DFT results

formula & case & theory & remark & ground-state intrinsic atomic orbital (IAO) charge on the hafnium atom [e] \\
\hline
amorphous HfO2 on monolayer WSe2 & Hf atom (bonded to 6 O at 1.98 to 2.34 Å; 2.4 Å from the defect's centre; 2.5 Å into the amorphous HfO2 from the interface) at an O vacancy (charge +2; 1.5 Å into the amorphous HfO2 from the interface) in a stack & HSE06 on HSE06+D3(BJ) geometries & one small model of the interface; includes a wider rearrangement of the stack & 1.51 \\